{"formula": "Li3Zn", "sg": "I4/mmm", "xc": "r2SCAN+rVV10", "ΔEf [eV per atom]": -0.1}
{"formula": "NbIrGe", "sg": "Pnma", "xc": "r2SCAN, for the best-conducting or the mean polarisation", "remark": "above a zero of ε1 at 0.19 eV that is too damped to count", "energy of the lowest-lying plasmon mode for the most conducting or the mean polarization [eV]": 22.43}
{"formula": "CuZn2AlS4", "sg": "I-42m", "xc": "Boltzmann equation in r2SCAN", "r2SCAN Boltzmann-transport lattice thermal conductivity anisotropy (highest/lowest direction) at room temperature": 1.01, "lowest directional κL at room temperature (r2SCAN, phonon BTE) [W m-1 K-1]": 12.13, "mean phonon Γ/ω (r2SCAN, 300 K) [%]": 2.4, "Tr(κL)/3 at room temperature from DFT (r2SCAN) and the Boltzmann transport equation [W m-1 K-1]": 12.18}
{"formula": "K4Nb3O10", "sg": "I4/mmm", "xc": "r²SCAN", "cell volume per atom [Å³ per atom]": 14}